First-principles data

Q: What does rev-vdW-DF2 give for H2(ads) → 2 H(ads) on Mo(321) with 6.3 preadsorbed I atoms per nm² (1.11 nm² of surface per periodic cell) (remark: this method missed its lab check on clean surfaces' barriers; getting through the layer probably has a higher barrier; the saddle is mainly another motion than the bond's breaking; it binds differently on the clean surface)?
A: The change in apparent activation energy relative to the clean surface, both measured from the gas phase is 0.41 eV.

Q: What does r2SCAN give for BaSnO3 (barium tin oxide) (Pm-3m) (cubic perovskite phase, loaded in tension along [111] under uniaxial-stress conditions)?
A: The true stress in tension at 1% strain is 2.51 GPa, the true stress in tension at 2.5% strain is 6.08 GPa, the true stress in tension at 5% strain is 11.6 GPa, the true stress in tension at 7.5% strain is 16.5 GPa and the true stress in tension at 10% strain is 20.9 GPa.